Computed values

[LDA] wurtzite GeC: volume = 11.6 Å³ per atom
[PET-MAD-S 1.6 (machine-learned potential)] Ba2Cu2AsSbF2 (space group P4mm, #99) (remark: doubtful: it relaxed to a cell whose proportions differ from the given one's by over 8%): volume = 21.7 Å³ per atom
[HSE06] TiRhCoGa (space group F-43m, #216) (remark: not the ground state): volume = 13.5 Å³ per atom
[PBEsol] CaMgFeGa2 (space group P4/mmm, #123) (remark: not the ground state; doubtful): volume = 19.7 Å³ per atom
[r²SCAN] ordered BeGe0.5Si0.5Sb2 (space group I-4, #82): volume = 25.1 Å³ per atom
[Stillinger-Weber (force field)] ordered Cd0.25Hg0.75Te (space group R3m, #160): volume = 33.8 Å³ per atom
[HSE06] In2CuSn (space group Fm-3m, #225), at 4 GPa: volume = 21.8 Å³ per atom
[PBEsol] Li3TaNb2Co3Al3 (space group Imm2, #44), Imm2 order with 33% unlike pairs: volume = 13.3 Å³ per atom
[r²SCAN] Fe5Ga2Al (space group I4/mmm), no spin: volume = 11.3 Å³ per atom
[r²SCAN] LiYbRhSb (space group F-43m): volume = 18.1 Å³ per atom
[HSE06] BeCd3S4 (space group I-42m, #121): volume = 22.1 Å³ per atom
[r2SCAN+D3(BJ)] Ca2PbI6 (space group P-31m, #162): volume = 41.5 Å³ per atom
[HSE06] Ta2CrGe3C6 (space group P3m1, #156): volume = 12.7 Å³ per atom
[r2SCAN+D3(BJ)] HfPtS4 (space group P1, #1), at 3 GPa: volume = 19.3 Å³ per atom
[rVV10] Sn4WSe10 (space group R3m, #160): volume = 25.1 Å³ per atom
[HSE06] Cd2Ga2Sn3 (space group P-1, #2): volume = 24.6 Å³ per atom